monoclinic KBaTaS4 (#11) by r2SCAN+rVV10 => slope of Eg versus pressure -58.7 meV/GPa, calculated ∂Eg/∂(ln V) 1.16 eV, calculated derivative of the smallest direct gap with respect to ln V 1.01 eV, modulus of hydrostatic compression 19.8 GPa